Calculated properties

When a Zn atom (bonded to 4 O at 1.95 to 2.02 Å) in non-crystalline Ga-Zn oxide of metal composition Ga:Zn = 5:1 (non-defective cell, melt-quench realization 6) is calculated with LAK on r2SCAN geometries (remark: such values missed their lab check; a learned potential made the glass), the quadrupole coupling C_Q of ⁶⁷Zn is -9.8 MHz.
We ran HSE06 + transition-state theory with a kT/h prefactor on a Si dangling bond (backed by three Si) near the interface of HfO2 on Si(001) (0.6 Å into the Si from interface 1, the upper (001) face of Si against HfO2, total charge 0, reaction: Si• + NH3 → Si-NH2 + H) (remark: one path at one site in one model; the bonds that change differ from those named; the released atom ends up bonded, not free; the products have a lower arrangement; not checked against measurements) and found that its log10 of the zero-point-corrected reverse rate per second (at 125 °C) is 4.4 and its log10 of the zero-point-corrected reverse rate per second (at 400 °C) is 8.1.